Calculated properties

When Ba<sub>8</sub>InAl<sub>2</sub> (Immm) is calculated with r²SCAN, the saturation magnetization is 0.027 T and the spin polarization at E<sub>F</sub> is 26 %. We ran r²SCAN on Ti<sub>5</sub>ZnAl<sub>2</sub> (I4/mmm) and found that its saturation magnetization is 0.073 T and its spin polarization at E<sub>F</sub> is -15 %. We ran r2SCAN+U on NbVO<sub>4</sub> (I4<sub>1</sub>md) and found that its saturation magnetization is 0.35 T. When K<sub>2</sub>IrBr<sub>2</sub>F<sub>4</sub> (C2/m) is calculated with r²SCAN, the saturation magnetization is 0.058 T. We ran r2SCAN+U on Cs<sub>2</sub>Mn<sub>3</sub>ScF<sub>12</sub> (R-3m) and found that its saturation magnetization is 0.53 T. We ran r2SCAN+U+rVV10 on Co<sub>3</sub>(AsO<sub>4</sub>)<sub>2</sub>·8H<sub>2</sub>O (C2/m) and found that its saturation magnetization is 0.11 T. When NiRhPd<sub>6</sub> (P4/mmm) is calculated with r²SCAN, the saturation magnetization is 0.46 T and the spin polarization at E<sub>F</sub> is -73 %. When CoNi<sub>2</sub> (Cm) is calculated with r²SCAN, the saturation magnetization is 1.22 T and the spin polarization at E<sub>F</sub> is -75 %. When Ni<sub>3</sub>MnCr<sub>2</sub>(PO<sub>4</sub>)<sub>6</sub> (R3) is calculated with r2SCAN+U, the saturation magnetization is 0.028 T. We ran r²SCAN on Co3RhAl4 (P4/mmm) and found that its saturation magnetization is 0.033 T and its spin polarization at E<sub>F</sub> is 17 %. We ran r2SCAN+rVV10 on NaEu<sub>2</sub>Se<sub>3</sub> (Immm) and found that its saturation magnetization is 0.94 T and its spin polarization at E<sub>F</sub> is 100 %. When TiVPd14 (P4/mmm) is calculated with r²SCAN, the saturation magnetization is 0.059 T and the spin polarization at E<sub>F</sub> is 14 %. We ran r²SCAN on Ca<sub>12</sub>Zn<sub>5</sub>In (Immm) and found that its saturation magnetization is 0.002 T and its spin polarization at E<sub>F</sub> is 4 %. We ran r²SCAN on Pu<sub>5</sub>Si<sub>3</sub> (I4/mcm) and found that its saturation magnetization is 1.80 T and its spin polarization at E<sub>F</sub> is 96 %. We ran r²SCAN on Mn<sub>3</sub>IrSi (P2<sub>1</sub>3) and found that its saturation magnetization is 0.57 T and its spin polarization at E<sub>F</sub> is -28 %. We ran r²SCAN on VRh2Au2 (I4/mmm) and found that its saturation magnetization is 0.14 T and its spin polarization at E<sub>F</sub> is 24 %. We ran r2SCAN+U+rVV10 on AgCu2Br6 (C2/c) and found that its saturation magnetization is 0.049 T and its spin polarization at E<sub>F</sub> is -90 %. We ran r²SCAN on Ta<sub>4</sub>FeGe<sub>3</sub> (I4/mcm) and found that its saturation magnetization is 0.26 T and its spin polarization at E<sub>F</sub> is -17 %. When Pd<sub>7</sub>Zn (Fm-3m) is calculated with r²SCAN, the saturation magnetization is 0.11 T and the spin polarization at E<sub>F</sub> is -31 %. When Ag3UBr2Cl6 (C2/m) is calculated with r2SCAN+U, the saturation magnetization is 0.034 T. We ran r²SCAN on MgZrCu (P-62m) and found that its saturation magnetization is 0.12 T and its spin polarization at E<sub>F</sub> is -18 %. We ran r2SCAN+U on AgCuSbO<sub>4</sub> (Imma) and found that its saturation magnetization is 0.13 T. When Zn2MnAl3S8 (R-3m) is calculated with r²SCAN, the saturation magnetization is 0.18 T and the spin polarization at E<sub>F</sub> is 100 %. We ran r²SCAN on K<sub>5</sub>WO<sub>6</sub> (C2/m) and found that its saturation magnetization is 0.057 T and its spin polarization at E<sub>F</sub> is -100 %. We ran r2SCAN+U on Cs<sub>3</sub>Sr<sub>2</sub>UO<sub>6</sub> (C2/m) and found that its saturation magnetization is 0.048 T. When ZnTiW(PO<sub>4</sub>)<sub>3</sub> (R3c) is calculated with r2SCAN+U, the saturation magnetization is 0.15 T. We ran r2SCAN+U on Tl2NpCl6 (P21/c) and found that its saturation magnetization is 0.12 T. When KGaPaBr<sub>6</sub> (P-31c) is calculated with r2SCAN+rVV10, the saturation magnetization is 0.035 T. We ran r²SCAN on TiFe<sub>5</sub>Co<sub>6</sub> (Cmmm) and found that its saturation magnetization is 2.05 T and its spin polarization at E<sub>F</sub> is 8 %. We ran r²SCAN on La6AgIn2 (P-62m) and found that its saturation magnetization is 0.032 T and its spin polarization at E<sub>F</sub> is -2 %. When Fe(H<sub>3</sub>PO<sub>4</sub>)<sub>2</sub>(H<sub>2</sub>PO<sub>4</sub>)<sub>2</sub> (P-1) is calculated with r2SCAN+U+rVV10, the saturation magnetization is 0.16 T. We ran r2SCAN+rVV10 on YScBiTe (R3m) and found that its saturation magnetization is 0.073 T and its spin polarization at E<sub>F</sub> is 7 %.